Computed values

With PBEsol, we obtain for Ba5Mg (#12) a density of electronic states g(E) within roughly 0.2 eV on either side of the Fermi level of 1.507 states/eV per atom.
With r²SCAN, we obtain for Y5Te (#123) a lattice parameter a of 3.888 Å and a c lattice constant of 12.29 Å.
With SevenNet-0+D3(BJ) (machine-learned potential), we obtain for Cu2ZnSiO4 (C2/m) a GH of 55.50 GPa, an E_VRH of 149.7 GPa, a Poisson's ratio from the Hill-averaged bulk and shear moduli of 0.349, a longitudinal sound velocity vl (polycrystalline) of 6.527 km s⁻¹, a transverse acoustic velocity vT in polycrystalline form of 3.142 km s⁻¹ and a ΘD (elastic) of 480.2 K.
With HSE06, we obtain for a (101)-oriented surface of V3Mo2Rh (#123) (11.5 Å film) a density of electronic states g(E) within roughly 0.2 eV on either side of the Fermi level of 0.586 states/eV per atom.
Calculations on ZrSnTe4 (Cmc21) with PET-MAD-S 1.6+D3(BJ) (machine-learned potential) (remark: without LO-TO splitting) yield a highest phonon wavenumber at q = 0 (without LO–TO splitting) of 214 cm⁻¹.
With MACE-MPA-0 (machine-learned potential), we obtain for Cr4AuGaC2 (#187) a lowest zone-centre optic mode frequency (negative when imaginary) of 50.19 cm⁻¹.
Calculations on BaHfAsPO8 (Cm) with PBEsol (remark: doubtful) yield an electron effective mass m* of 1.56 m₀.
With r²SCAN, we obtain for W_Mo in a sheet of Cu2MoSe4 (1 in 4) a valence band maximum below the vacuum level of 5.44 eV.
Calculations on Al_Ge (4-fold site) in MgGe2O5 (#15) (1 in 8) with r²SCAN yield a lattice parameter a of 7.144 Å, a b-axis length of 8.174 Å, a c lattice constant of 7.018 Å, an average nearest-neighbor distance at the 4-coordinate dopant site of 1.762 Å and a change in average atomic volume of -0.188 %.
With PBEsol, we obtain for Ge_Mn in Rb2MnF5 (#123) (1 in 4) (remark: doubtful: the moment doesn't fit the electron count, so bands are partly filled on this k-mesh) a total spin magnetic moment of the cell of 4.447 μ_B and a maximum spin magnetic moment on a single atom of 3.828 μ_B.
With LDA, we obtain for Hg substituting for Zn in Mg2LaZn3 (P6/mmm) (1 in 18) a density of electronic states g(E) within roughly 0.4 eV on either side of the Fermi level of 0.449 states/eV per atom.
With r²SCAN, we obtain for neutral V_Nb in Nb2PtGa3 (#194) (36-atom cell) an avg. 1NN radial relaxation around the defect (+ outward, − inward) of 0.002 Å and a maximum atomic displacement in the host lattice of 0.056 Å.
Calculations on a neutral O interstitial in Ti5TaC5 (P-1) (33-atom cell, from the pure elements) with TM (remark: doubtful: it includes the strain energy of another functional's geometry) yield an E_f of -5.56 eV.
Calculations on YPt2Pd3 (#12) with r²SCAN yield a density of electronic states g(E) within roughly 0.4 eV on either side of the Fermi level of 0.734 states/eV per atom.
Calculations on BaInP (Pnma) with PET-OMat-S (machine-learned potential) yield an average volume per atom of 31.1 A^3/atom.
With evGW0@r2SCAN, we obtain for a neutral Se vacancy (site 2 of 2) in BeZnSe2 (Pmc21) (32-atom cell) a calculated width of the largest electronic gap close to EF of 3.349 eV and a calculated highest occupied to lowest unoccupied eigenvalue gap of 3.349 eV.